HISS gives substitutional Si at the C site near the interface between SiO₂ and the polar faces of 4H-SiC (5.8 Å into the 4H-SiC from interface 2, the C face, (000-1), of 4H-SiC against SiO2, at a site bonded to 4 Si) (remark: one site in one model; one charge is only metastable; the same calculation in HSE06 missed its lab check) a transition level above valence band of 4H-SiC (+2/+1) of -0.24 eV.